According to HISS, Sc₂Se₃(010) surface in Fddd (10.7 Å thick film) has a valence band maximum below the vacuum level of 6.2 eV.

According to vdW-DF-cx, a (010) film of Sr2Zn3O5 (about 8 Å thick (on the ordered crystal's own axes), with Hg for the outermost Zn) has a valence band maximum below the vacuum level of 4.2 eV.

According to HSEsol, YAgSe₂(001) surface in P4̄2₁m (12.8 Å thick film) has a valence band maximum below the vacuum level of 5.8 eV.

According to r²SCAN+rVV10, MgPb₄S₂Se₃(112̄0) surface in R3m (6.2 Å thick film) (remark: doubtful: the cells may differ in a second way, such as a distortion that only some of them made, so their differences needn't come from the stated change) has a valence band maximum below the vacuum level of 4.7 eV.

According to HSE06 hybrid DFT, scheelite SrWO₄(101) surface (4.9 Å thick film) has a valence band maximum below the vacuum level of 7.9 eV.

According to DFT-LDA, Ga₃Al₂P₄Sb(010) surface in Cm (5.9 Å thick film) has a valence band maximum below the vacuum level of 5.5 eV.

According to r²SCAN+rVV10, a sheet of TlCrO₂Cl₂ in Pmm2 (2-layer slab) (remark: doubtful) has a valence band maximum below the vacuum level of 6.9 eV.

At the r2SCAN meta-GGA level, KZnP(112̄0) surface in P6̄m2 (8.1 Å thick film) shows a valence band maximum below the vacuum level of 3.6 eV.